First-principles data

When one impact of a neutral 25 eV Ar atom on monoclinic HfO2(001), aminated, with areal densities of 3.8 nm⁻² bridging NH2 and 3.8 nm⁻² bridging OH (θ = 0°, aim point 0.1 Å from the topmost Hf atom, impact parameters 1.90 Å to H at 1.2 Å above the top and 1.82 Å to N at 0.4 Å above the top, T = 0 K) is calculated with r2SCAN molecular dynamics (remark: one trajectory, not a mean), the greatest depth of the Ar (below the host's highest atom, negative above it) is -0.60 Å, the closest approach of the projectile to any H atom is 2.12 Å, the closest approach of the projectile to any Hf atom is 1.62 Å, the closest approach of the projectile to any N atom is 2.16 Å, the closest approach of the projectile to any O atom is 2.11 Å and the greatest recoil energy of any of the slab's O atoms is 0.83 eV.

We ran r2SCAN molecular dynamics on one impact of a neutral 50 eV Ar atom on β-phase Si3N4(0001) bearing NH2 and NH at 6.0 and 6.0 per nm², after addition of HCl at 2.7 per nm² (incident along the normal, on a line that passes 1.67 Å from Cl 1.9 Å above the top and 1.51 Å from H 0.5 Å above the top, slab at 0 K) (remark: one trajectory, not a mean) and found that its greatest depth of the Ar (below the host's highest atom, negative above it) is 2.66 Å, its closest approach of the projectile to any Cl atom is 1.93 Å, its closest approach of the projectile to any H atom is 1.43 Å, its closest approach of the projectile to any N atom is 1.78 Å, its closest approach of the projectile to any Si atom is 1.83 Å and its greatest recoil energy of any of the slab's Si atoms is 2.29 eV.

We ran r2SCAN molecular dynamics on one impact of a neutral 25 eV Ar atom on H-terminated Si(110) (one H per surface Si atom) (normal incidence, b(H) = 1.30 Å and b(Si) = 1.31 Å, with H 1.2 Å above the top and Si at it, T_s = 0 K) (remark: one trajectory, not a mean) and found that its greatest depth of the Ar (below the host's highest atom, negative above it) is 1.16 Å, its closest approach of the projectile to any H atom is 1.99 Å, its closest approach of the projectile to any Si atom is 1.78 Å, its greatest recoil energy of any of the slab's Si atoms is 3.40 eV and its greatest recoil energy of any of the slab's H atoms is 0.97 eV.

We ran PBEsol molecular dynamics on one impact of a neutral 25 eV Ar atom on (100) face of TiN with no adsorbed species (perpendicular incidence, impact site 0.1 Å from the centre of the largest hollow among the top atoms, path missing one top N by 1.40 Å and another top N by 1.58 Å, slab temperature 0 K) (remark: not checked against measurements; one trajectory, not a mean) and found that its greatest depth of the Ar (below the host's highest atom, negative above it) is -0.36 Å and its greatest recoil energy of any of the slab's atoms is 4.15 eV.